crystal & space group & theory & result \\
\hline
As$_{2}$LaScTe$_{2}$ & Pmn2$_{1}$ & HSE06 & density 6.456 g/cm³; mean distance to the nearest neighbour 2.850 Å; lattice constant a 4.028 Å; lattice constant b 7.611 Å; lattice constant c 9.882 Å; mean distance from Sc to its 9 nearest neighbours 3.026 Å \\
AlGa3N3P & Pm & r2SCAN & density 4.852 g/cm³; mean distance to the nearest neighbour 1.978 Å; lattice constant a 5.453 Å; lattice constant b 3.337 Å; lattice constant c 5.816 Å; β of the conventional cell 90.18 ° \\
BiBr$_{3}$La$_{2}$O$_{6}$Sn$_{3}$ & Cm & HSE06 & density 6.540 g/cm³; mean distance to the nearest neighbour 2.474 Å; lattice constant a 12.57 Å; lattice constant b 5.624 Å; lattice constant c 10.53 Å; β of the conventional cell 126.5 ° \\
Al$_{4}$CoRu$_{5}$TiW & Pmm2 & r2SCAN & density 9.238 g/cm³; mean distance to the nearest neighbour 2.559 Å; lattice constant a 3.031 Å; lattice constant b 4.246 Å; lattice constant c 12.62 Å; mean distance from Ru to its 8 nearest neighbours 2.606 Å \\